Task: estimate the rev-vdW-DF2//r²SCAN+rVV10 result for the reaction C4H11O3Si* + H2O → Si(nBu)(OH)3 + OH* at a full inhibitor layer of butyltrihydroxysilane (bound by Si(nBu)(OH)3 → SiC4H11O3* + ½ H2; 5.1 per nm²) on bare (0001) face of ruthenium (1.57 nm² cell) (remark: r2SCAN+rVV10 missed its lab check on layers' densities and losses; a lower path may exist).
Answer: transition-state energy relative to the separated reactants 0.65 eV